Calculated properties

| Crystal | System | Theory | Fermi-referenced Cu 2p3/2 XPS binding energy calibrated to a single measured peak [eV] | Copper 2p3/2 core-electron binding energy shift (ΔCEBE) from the same level in the substrate [eV] |
|---|---|---|---|---|
| Cu(111) (clean surface) | surface Cu atom (bonded to 12 Cu; 2.0 Å below the surface's top heavy atom; one of 16 alike) | PBEsol ΔSCF on r2SCAN+rVV10 geometries | 932.78 | -0.03 |